DFT results

Crystal; Space group; Functional; Density of states within about 0.2 eV of the Fermi level [states/eV per atom]
Cu3InS6; Cmmm; DFT (PBEsol); 0.688